DFT results

[rev-vdW-DF2//r2SCAN+rVV10] WCl5 adsorbed on the hydroxylated (0001) surface of wurtzite ZnO with 5.6 bridging OH per nm², coverage 0.92 per nm², intact (remark: not checked against measurements; the slab has an unscreened polarization field; at best metastable, as a reacted form is lower in r2SCAN+rVV10; a bond of the surface opens): ΔE_ads (negative means binding) = -4.16 eV